According to transition-state theory on r2SCAN+rVV10, the reaction TiCl3* → TiCl2* + Cl* (further dissociation; following TiCl4 → TiCl3* + Cl*; the grafted Ti is bonded to one N of the surface) on bare TiN(100) (1.16 nm² cell) (remark: not checked against measurements) has a log10 k (k in s⁻¹) at 100 °C of -1.5, a log10 k (k in s⁻¹) at 200 °C of 1.5, a log10 k (k in s⁻¹) at 300 °C of 3.5 and a log10 k (k in s⁻¹) at 400 °C of 4.8.

At the rev-vdW-DF2 level, the reaction SiI2OCH3* → CH3O* + SiI2* on Si-terminated HfSi(210) (axes b < c < a) shows an O-Si bond length in the transition state (breaking bond) of 2.66 angstrom, a ν‡ (magnitude of the imaginary frequency, fixed slab) of 142 1/cm, a net Bader charge on the adsorbate in the activated complex of -0.94 e and a zero-point vibrational energy correction to the forward reaction barrier of -0.04 eV.

According to RPBE on r2SCAN geometries, interstitial Cr in TiAlN2 [I41/amd] (an ordered alloy) (remark: not checked against measurements) has a Cr defect formation energy (reference: elemental bulk Cr) of 7.82 eV.

According to HSE06 ΔSCF, an N atom (bonded to 3 Si at 1.70 to 1.76 Å; 2.9 Å from the defect's centre; 6.2 Å into the amorphous Si3N4 from the other interface) at an N vacancy (charge 0; spin moment 1 μB; 6.2 Å into the amorphous Si3N4 from the interface) in a stack of SiO<sub>2</sub>/Si<sub>3</sub>N<sub>4</sub> interface (remark: atoms' shifts narrowly missed their lab check; one small model of the interface; the mean of any spin-split line) has a N 1s core-level shift relative to the same atom in the defect-free structure of -0.34 eV.

According to r2SCAN + T-matrix, a substitutional Ca dopant (CaC) in cubic diamond (carbon) (neutral charge state) (remark: not checked against measurements; rough, as its electronic state depends on the k-points; sensitive to a small gap between the defect's levels) has a lowest resonant phonon-scattering frequency, sharp or broad, from the scattering phase shifts of 6.0 THz.

At the HSE06 level, a Si dangling bond back-bonded to three N atoms near the interface of Si<sub>3</sub>N<sub>4</sub> on the polar faces of Al<sub>0.25</sub>Ga<sub>0.75</sub>N (1.0 Å into the amorphous Si3N4 from interface 2, the N face, (000-1), of Al0.25Ga0.75N against Si3N4, total charge 0, reaction: Si-H + H′2 → Si-H′ + HH′) (remark: one path at one site in one model; not checked against measurements) shows an initial state (IS) energy with the noninteracting neutral passivated defect and H<sub>2</sub> gas molecule as the reference of 0.88 eV, a transition-state energy relative to the isolated neutral passivated site and gas-phase H<sub>2</sub> of 2.67 eV and a final-state energy relative to the isolated neutral passivated site and gas-phase H<sub>2</sub> of 0.21 eV.

At the HSE06 on r2SCAN geometries level, an O atom (neighbours In at 2.09 Å (which has 6 O), In at 2.14 Å (5 O), In at 2.22 Å (5 O); 2.62 Å from the defect) at interstitial H (charge -1; as H on metal; nearest metals Zn at 1.7 Å, In at 2.0 Å, Zn at 2.5 Å, In at 3.1 Å and In at 3.3 Å) in non-crystalline In-Zn oxide of metal composition In:Zn = 2:1 (remark: such values missed their lab check; a learned potential made the glass; usually not the lowest form at this charge; includes a lasting rearrangement of the glass) shows a C_Q (e²qQ/h) of ¹⁷O of 4.45 MHz and a quadrupole asymmetry parameter η of 0.26.

According to r2SCAN+rVV10, the reaction Al-N + HCl → Al-Cl + H-N of one molecule with one Al-N bond in glassy Al<sub>3</sub>O<sub>3</sub>N (at one 1.97 Å bond picked for a low transition state and for a low product, with the attacked Al bonded to 2 O and 2 N, and the leaving N to 4 Al at angles of 106°, 113° and 117° to the bond) (remark: a learned potential made the glass; other bonds change too; the molecule falls apart with no barrier; includes a lasting rearrangement of the glass) has a ZPVE contribution to the reaction energy ΔE<sub>r</sub> (w.r.t. the gas-phase reactant and guest-free glass) of 0.17 eV.

According to RPBE//rev-vdW-DF2, the reaction SiH2Cl2* → SiHCl2* + H* on Si-terminated CoSi2(111) precovered with 2.7 Me-amd per nm² (1.49 nm² cell, Me-amd: N,N'-dimethylacetamidinate) (remark: the layer has a lower arrangement that the search missed; the reactant is unbound in this method, so this means little) has an E<sub>TS</sub> − E<sub>IS</sub>, with the adsorbed reactant as initial state of 0.41 eV.

According to LDA, Li-Zr co-doped wurtzite GaN with 8.33% Li and 16.7% Zr on the cation sites (zero stress, one Ga<sub>36</sub>Zr<sub>8</sub>Li<sub>4</sub>N<sub>48</sub> SQS supercell, coherent switching path through the planar layered-hexagonal structure) (remark: not checked against measurements) has a polarisation switching barrier of 247.1 meV per formula unit, an energy of the polarization-reversed state with respect to the starting state, for a fixed dopant arrangement of 2.6 meV per formula unit and a P<sub>sp</sub> (half the switching charge along c) of 123.0 μC/cm².

At the transition-state theory on RPBE with PBEsol's prefactor level, a Nb monomer on W(211) (remark: the same calculation in r2SCAN+rVV10 missed its lab check on barriers) shows a single-path hopping rate in the second most favorable direction at 25 °C of 2.6e-35 s⁻¹, a single-path hopping rate in the second most favorable direction at 100 °C of 7.7e-26 s⁻¹, a single-path hopping rate in the second most favorable direction at 250 °C of 4.7e-15 s⁻¹ and a single-path hopping rate in the second most favorable direction at 400 °C of 4.5e-09 s⁻¹.

At the DD-PBE0 on HSE06 geometries level, substitutional Ag on the Hf site (AgHf) in m-hafnium oxide (charge -2, spin 1/2, about C1 symmetry, nucleus: O with 3 Hf at 2.08 to 2.20 Å and 1 Ag at 2.13 Å, 2.13 Å from the atom with the most spin) shows an a<sub>iso</sub>(¹⁷O) of -37.5 MHz, a ¹⁷O anisotropic hfi parameter (A∥ − a)/2 of -12.9 MHz, a ¹⁷O NQCC of -1.34 MHz and a local spin population from Voronoi analysis of 0.073 electrons.

According to optB86b-vdW on r2SCAN geometries, vacancy-assisted Li migration in molybdenum mononitride [Pnma, No. 62] (on the Mo site, paired with a V_Mo, axes b < c < a) (remark: not checked against measurements; the perfect host can distort, which makes this less sure; a structure wasn't relaxed in its final electronic state; activation energies built on it missed their lab check) has an E<sub>m</sub> along [010] of 2.58 eV, an upper bound on E<sub>m</sub> for in-plane migration in (100) of 2.77 eV, an upper bound on the migration barrier for three-dimensional diffusion of 3.45 eV and a highest transition-state energy among the impurity hops, referenced to the ground-state impurity–vacancy complex of 0.92 eV.

At the HSE06 ΔSCF on r2SCAN+rVV10 geometries level, an N atom (in C3H8N; bonded to 2 C, and to 2 Si of the surface) of the adsorbed product of the step Hf(NEtMe)4 → Hf(NEtMe)3* + NEtMe* on fully dehydroxylated α-quartz SiO<sub>2</sub>(0001) face with surface siloxane bridges (adsorbed at a surface density of 0.70 × 10¹⁴ per cm²) (remark: its lab check passed, but had no case like this; the product may have lower forms) shows a BE(N 1s) relative to E<sub>vac</sub> of the surface prior to adsorption (single-line experimental calibration) of 406.38 eV.

At the LAK on r2SCAN geometries level, an O atom (bonded to 4 In at 2.10 to 2.18 Å) in non-crystalline In<sub>2</sub>O<sub>3</sub> (defect-free, melt-quenched sample 6) (remark: such values missed their lab check; a learned potential made the glass) shows a C_Q (e²qQ/h) of ¹⁷O of 2.14 MHz.

According to r2SCAN, an In atom (bonded to 5 O; 3.36 Å from the defect) at interstitial H (charge -1; as a hydroxyl; nearest metals Zn at 2.4 Å, Zn at 2.4 Å, Ga at 2.8 Å, In at 2.9 Å and Ga at 3.0 Å) in amorphous In-Ga-Zn oxide (In:Ga:Zn = 2:1:1) (remark: such values missed their lab check, which had only other elements; a learned potential made the glass; it may ionize in a larger cell; metals trap two of the electrons, and in HSE06 such forms are almost never as stable as charge +1) has a C_Q(¹¹⁵In) of 150 MHz and a quadrupole asymmetry parameter η of 0.35.

At the HSE06 level, substitutional Ga on an Si site near the amorphous SiO<sub>2</sub>/amorphous InGaZnO<sub>4</sub> interface (1.9 Å into the amorphous SiO2 from interface 1, at a site bonded to 4 O, Fermi level at the VBM of amorphous InGaZnO4, against α-Ga and Si) (remark: one site in one model; a hybrid's energy for a metal is a doubtful reference; not checked against measurements) shows a formation energy for a defect charge of 0 of 5.60 eV and a formation energy for a defect charge of -1 of 7.17 eV.

At the ωB97M-V//ωB97X-D3(BJ) level, the gas-phase oxidative addition IrCp + CH4 → IrH(CH3)Cp (remark: this method missed its lab check on transition metals' reaction enthalpies; strong spin-orbit coupling is left out) shows a Δ<sub>r</sub>H(298 K) of -206.1 kJ/mol, a ΔG of reaction at 100 °C and 1 bar of -148.9 kJ/mol, a ΔG of reaction at 200 °C and 1 bar of -133.7 kJ/mol, a ΔG of reaction at 300 °C and 1 bar of -118.7 kJ/mol and a ΔG of reaction at 400 °C and 1 bar of -104.1 kJ/mol.

At the PBEsol + harmonic transition-state theory on rescaled r2SCAN geometries and vibrations level, an excess bromine atom in a-Ti<sub>42</sub>Si<sub>8</sub>N<sub>50</sub> (averaged over cells, tunneling neglected) (remark: not checked against measurements; the glass itself settled at a site, which makes this unsure; a most stable site has a host atom moved to another place, and a lower one may have been missed; an unconverged hop may be higher; leaves out a cell with no converged saddle; for H in metallic glasses such barriers are mostly above the measured ones; a learned potential made the glass; may be off by several orders of magnitude) shows a base-10 logarithm of the diffusivity in m²/s at 25 °C of -82.5, a base-10 logarithm of the diffusivity in m²/s at 100 °C of -67.4 and a base-10 logarithm of the diffusivity in m²/s at 400 °C of -40.5.

According to r2SCAN, the recoil ejection of GeBr from the surface of clean Ge(100)-p(2×2) buckled-dimer surface after addition of 1.6 Br atoms per nm² (GeBr group with 3 Ge–Ge bonds to the solid and its Ge at 2.18 Å below the outermost atom, launched as a whole along the outward normal, 1.28 nm² surface cell, T = 0 K) has a mean length of the Ge-Ge bonds anchoring it to the surface, before the kick of 2.49 angstrom, a d(Ge-Br) within the group, prior to the kick of 2.34 angstrom and a sum of Bader charges over the group's atoms prior to recoil of -0.09 e.

At the rev-vdW-DF2 level, the reaction Ir(C2H4)2(acac)* → Ir(C2H4)(acac)* + C2H4* on Ir(211) precovered with 2.2 B per nm² (1.82 nm² cell, acac: acetylacetonate) (remark: this method missed its lab check on clean surfaces' barriers; DFT didn't follow the whole path) shows a transition-state energy referenced to the vapour-phase reactant of -2.90 eV.

According to rev-vdW-DF2, the reaction SiI2OCH(CH2N(CH3)2)(CH3)* → dmap* + SiI2* on Ni/Si-terminated NiSi(010) (axes b < a < c) (dmap: 1-dimethylamino-2-propoxide) (remark: this method missed its lab check; the surface itself rearranges) has an E<sub>TS</sub> − E<sub>IS</sub>, with the adsorbed reactant as initial state of 0.41 eV.

At the r2SCAN with semicore states level, a Ga atom (bonded to 4 O at 1.80 to 1.88 Å) in a-InGaZnO<sub>4</sub> obtained at a quenching rate of 3 K ps⁻¹ (defect-free, melt-quenched sample 6) (remark: such values missed their lab check; a learned potential made the glass) shows a C_Q (e²qQ/h) of ⁷¹Ga of 19.5 MHz.

At the r2SCAN with semicore states level, an In atom (bonded to 6 O at 2.09 to 2.27 Å) in non-crystalline In-Zn oxide of metal composition In:Zn = 1:1 (defect-free, melt-quenched sample 7) (remark: such values missed their lab check, which had only other elements; a learned potential made the glass) shows a C_Q(¹¹⁵In) of 171 MHz.

At the HSE06 level, substitutional Zr on the Ga site neighboring the O self-interstitial (Zr<sub>Ga</sub>–O<sub>i</sub>) in β-gallium oxide [C2/m, No. 12] (charge 0, spin 1/2, on the Ga site with 6 O at a mean 2.00 Å, about C1 symmetry, nucleus: O with 2 Ga at 1.86 to 1.92 Å, 1 O at 2.05 Å and 1 Zr at 2.06 Å, 2.05 Å from the atom with the most spin) (remark: this charge is never the stable one) shows a smallest-magnitude principal value of the ¹⁷O hyperfine tensor of -4.83 MHz, a principal component of A(¹⁷O) with the second-largest magnitude of -5.38 MHz, a ¹⁷O A-tensor eigenvalue of largest magnitude of -144 MHz and a core contribution to the ¹⁷O Fermi contact term of 39.6 MHz.

At the LAK on r2SCAN geometries level, a Zn atom (bonded to 4 O; 3.39 Å from the defect) at an O vacancy holding two H (charge 0; as two H on metals; the missing O was bonded to 1 In, 1 Ga and 2 Zn; nearest metals In at 2.1 Å, Zn at 2.1 Å, Zn at 2.1 Å, Ga at 2.5 Å and Zn at 3.4 Å) in non-crystalline In–Ga–Zn oxide with [In]:[Ga]:[Zn] = 1:1:2 (remark: such values missed their lab check; a learned potential made the glass) shows a ⁶⁷Zn quadrupole coupling C_Q (eQV_zz/h) of -27.6 MHz.

At the rev-vdW-DF2 level, the reaction MoHCp(CO)3* → MoCp(CO)3* + H* on Mo(110) precovered with 1.7 (Cp) per nm² (1.75 nm² cell) (remark: this method missed its lab check on clean surfaces' barriers) shows a transition-state energy referenced to the vapour-phase reactant of -5.63 eV.

At the HSE06 on r2SCAN geometries level, nitrogen on the arsenic sublattice at the Ga-core 30° Shockley partial dislocation in gallium arsenide [F-43m, No. 216] (Burgers vector 1/6⟨112⟩, line along ⟨110⟩, glide plane (111), core structure: glide set, with its core atoms paired along the line, one defect per 16.0 Å of line) (remark: the same calculation in r2SCAN missed its lab check in Si) shows a binding energy to the dislocation (positive = attractive) at a Fermi level 0.42 eV above the VBM of 0.52 eV and a binding energy to the dislocation (positive = attractive) at a Fermi level 1.27 eV above the VBM of 0.47 eV.

According to r2SCAN, an O atom (bonded to 1 In and 2 Zn; 3.85 Å from the defect) at interstitial H (charge +1; as a hydroxyl; nearest metals Ga at 2.7 Å, Ga at 2.7 Å, In at 2.8 Å, In at 2.8 Å and In at 3.0 Å) in amorphous In-Ga-Zn oxide (In:Ga:Zn = 4:1:1) (remark: such values missed their lab check; a learned potential made the glass) has a C_Q (e²qQ/h) of ¹⁷O of 5.29 MHz and a quadrupole asymmetry parameter η of 0.08.

According to r2SCAN, near-interfacial V_O defect containing 2 added F atoms, a-HfO<sub>2</sub> on a-SiO<sub>2</sub> (2.7 Å from interface 1 on the amorphous HfO<sub>2</sub> side) (remark: one site in one model; includes a wider rearrangement of the stack; a lower structure may be missing; not checked against measurements) has a total detachment energy of 2 F to free atoms at unchanged charge state +2 of 6.38 eV, a passivation energy gain relative to 2 free F atoms (positive = bound), for the Fermi level at E<sub>V</sub> in a-HfO<sub>2</sub> of 6.38 eV and an E<sub>b</sub> relative to 2 free F atoms (positive if bound), E<sub>F</sub> at midgap of a-HfO<sub>2</sub> of 10.27 eV.

At the r2SCAN level, a Zn atom (bonded to 4 O; 3.58 Å from the defect) at interstitial H (charge -1; as a hydroxyl; nearest metals Zn at 2.4 Å, Zn at 2.4 Å, Zn at 2.4 Å, Ga at 2.6 Å and In at 2.7 Å) in non-crystalline In–Ga–Zn oxide with [In]:[Ga]:[Zn] = 5:1:6 (remark: not checked against measurements; a learned potential made the glass; it may ionize in a larger cell; metals trap two of the electrons, and in HSE06 such forms are almost never as stable as charge +1; includes a lasting rearrangement of the glass; without the cell's charged background, about 0.2 eV higher per unit of positive charge; with the core hole its sign may differ) shows a Zn 1s XPS binding energy shift (initial-state approximation) referenced to the mean of all Zn sites in the defect-free film of -0.25 eV and a Zn 1s binding energy shift without final-state effects, relative to the same atom in the absence of the defect of -0.08 eV.

At the PBE0-D3(BJ)/SMD//B3LYP-D4 level, the aqueous reaction H2O + Hf(OH)3(OHfF2(OH)) → HfF2(OH)2 + Hf(OH)4 (undissociated molecules at 1 mol/L in pure water, no explicit solvent) (remark: checked against only a few measurements) shows a ΔG at 25 °C of 6.9 kJ/mol.